Calculated properties

Calculations on Li2PdPt (Pnma, orthorhombic) (wavelength: 633, thickness: 10) with r2SCAN+rVV10, from the optical spectrum yield a plasma frequency of the conduction electrons of 6.66 eV.
Calculations on LiCaAl (Pnma, orthorhombic) (wavelength: 350, thickness: 10) with PBEsol, from the optical spectrum yield a plasma frequency of the conduction electrons of 2.39 eV.